| compound | space group | theory | volume [Å³/atom] |
|---|---|---|---|
| Au4In7Sn | P-43m | r2SCAN+SOC | 23.5 |
| InMo2O8Sc | P-3m1 | PET-MAD-S 1.6 (machine-learned potential) | 17.9 |